First-principles data

crystal  system  theory  remark  result
reaction 3/4 [AlH(CH3)2]2(g) + 1/2 [RhCl3]2(g) → Rh(s) + 3/2 Al(CH3)Cl2(g) + 3/2 CH4(g)  -  ωB97M-V with measured sublimation enthalpies  this method missed its lab check  reaction enthalpy at 298 K -6.39 eV
anatase TiO₂ supercell of 12 formula units containing 3 substitutional Ga (Ti site) and 1 interstitial Ga  most favorable arrangement found, no external stress  HSE06 on r2SCAN+rVV10 geometries  the same calculation in r2SCAN+rVV10 missed its lab check; the rutile cell can't hold a distortion that may lower it; these methods wrongly put other TiO2 phases below rutile  energy relative to the rutile phase -69.0 meV per formula unit
the gas-phase reaction Se(OH) → Se + OH  -  a collision-limit estimate on r2SCAN-D4//PBE0-D3(BJ)  not checked against measurements  log10 of an upper bound on the high-pressure rate constant in s⁻¹ (200 °C) -14.8; log10 of an upper bound on the high-pressure rate constant in s⁻¹ (300 °C) -9.5; log10 of an upper bound on the high-pressure rate constant in s⁻¹ (400 °C) -5.8
zb-Al₀.₆₇Sc₀.₃₃N:B with B on 4.17% of cation sites  fully relaxed Al₃₀Sc₁₆B₂N₄₈ supercell, one special quasi-random structure  LDA  not checked against measurements  energy relative to the wurtzite phase 104.5 meV per formula unit